* β-strontium cyanamide(11-20), t_film = 3.9 Å: SG4 E_vac − E_VBM 4.72 eV
* K3YCl6 [R-3], O substituting for Cl, 1 in 24: DFT-r2SCAN total spin moment per cell 1 Bohr magnetons, maximum local spin moment 0.870 Bohr magnetons
* ZnTa2N4 [Fd-3m, no. 227], Vac_Zn× defect, 28 atoms/cell: DFT-HSE06 theoretical widest gap in the density of states around E_F 1.007 eV, theoretical energy separation between the highest filled and lowest empty states 0.000 eV
* manganese antimony telluride [P-1, no. 2]: DFT-PBEsol (remark: not the ground state) a-axis length 4.204 Å, lattice parameter b 7.222 Å, c-axis lattice parameter 14.37 Å
* CoAu2AgIn(11-20) [P3m1, no. 156], t_film = 6.5 Å: DFT-r2SCAN (remark: doubtful: the cells may differ in a second way, such as a distortion that only some of them made, so their differences needn't come from the stated change) WF 4.44 eV
* V6Ge2P [P31m, no. 157]: rev-vdW-DF2 density of states N(E) averaged over approximately E_F ± 0.4 eV 0.889 states/eV per atom
* Rb2MgHF3(100) [Immm, no. 71], t_film = 4.0 Å: MS0 E_vac − E_VBM 4.74 eV
* RhAl5 [I4/mcm, no. 140], Cd_Al defect (2-fold site), substitution level 1/20: DFT (LDA) density of states N(E) averaged over approximately E_F ± 0.4 eV 0.366 states/eV per atom
* ordered Hg0.5Zn0.5Te [Pna2_1, no. 33]: r²SCAN+rVV10 V/N 31.2 A^3/atom
* Ta3W4Mo2 [P-3m1, no. 164], Ta_W× defect (next to 3 Mo, 4 Ta and 1 W), pure-element reservoirs, 36-atom supercell: PET-OMAD-S (machine-learned potential) energy of formation 0.00 eV
* BaNiRuGe2 [I-4m2], (100) surface, 4.0 Å film: DFT-PBEsol surface energy per unit area 1.31 J m⁻²
* Ag3BiSe4 [I-42m, no. 121], Hg_Ag defect (site 1 of 2), substitution level 1/12: optPBE-vdW density of states N(E) averaged over approximately E_F ± 0.4 eV 0.560 states/eV per atom
* Zr4NbZn5 [P4/mmm, no. 123]: DFT-HSE06 density of states N(E) averaged over approximately E_F ± 0.2 eV 0.331 states/eV per atom
* Sr2CdBi2 [Cmc2_1, no. 36]: MACE-MPA-0 (machine-learned potential) Θ_D (elastic) 139.7 K
* Sr2Bi2O5 [P21/m], Zn substituting for Bi (site 2 of 2), 1 in 8: PBE0 (remark: doubtful) theoretical widest gap in the density of states around E_F 2.133 eV
* KCl2 [P-1, no. 2]: DFT-PBEsol V/N 31.3 A^3/atom